First-principles data

At the r2SCAN+rVV10 level, a (31-1)-oriented TlAuBr4 surface (C2/c) shows an E_surf of 0.2 J m⁻².